When Co$_5$WCr$_2$ [#65] is calculated with SOGGA, the near-Fermi-level density of states (DOS, window half-width ≈ 0.2 eV) is 1.225 states/eV per atom, the spin polarization near the Fermi level is 1.50 % and the highest spin moment of any atom is 0.195 μ_B. We ran r²SCAN-L on PbAl$_2$Co$_2$ [#164] and found that its near-Fermi-level density of states (DOS, window half-width ≈ 0.2 eV) is 0.728 states/eV per atom.